We ran PBE on orthorhombic PbSi<sub>3</sub>C<sub>2</sub>Ge<sub>2</sub> [Cmm2] (-2% uniaxial strain along [001]) and found that its N(E) within ~0.2 eV of E<sub>F</sub> is 0.315 states/eV per atom, its strain energy E<sub>s</sub> is 1.942 meV/atom and its σ<sub>uniaxial</sub> (tensile > 0) is -1.742 GPa.